First-principles data

formula & symmetry & theory & refractive index for light polarized perpendicular to the c axis & refractive index n_c (E ∥ c) & experimental value \\
\hline
CdS & R3m & r²SCAN and r²SCAN+rVV10 & 2.330 & 2.337 & CdS (greenockite, P63mc): refractive index = 2.506 (at 589 nm, in the basal plane, 293 K); CdS (phase not stated): refractive index = 2.51 (single crystal, at 619.9 nm, along c, uniaxial (hexagonal) crystal) \\
ordered Mg0.5Cd0.5O & I-42d & r²SCAN & 1.968 & 1.971 & - \\